DFT results

[r²SCAN+rVV10] Br-covered Si(111) at 7.8 Br atoms/nm², starting from the clean (2×2) reconstruction with adatoms and rest atoms, periodic surface cell, 1.53 nm² in area (remark: a rebuilt layer, which a real surface needn't reach; from a provisional projection): mean ICOHP of the intact back bonds to Si before the modification (surface Si bonded to 1 Br of the added atoms) = -5.07 eV, mean ICOHP of the intact back bonds to Si after the modification (surface Si bonded to 1 Br of the added atoms) = -5.54 eV
[r²SCAN+rVV10] 4H-SiC(000-1), with one H on each top C atom, after adsorbing 2.0 HF per nm², 0.98 nm² cell (remark: a rebuilt layer, which a real surface needn't reach; from a provisional projection; on the hexagonally stacked one of this polytype's two terraces): mean ICOHP of the intact back bonds to Si before the modification (surface C bonded to 1 H of the added atoms) = -7.20 eV, mean ICOHP of the intact back bonds to Si after the modification (surface C bonded to 1 H of the added atoms) = -7.37 eV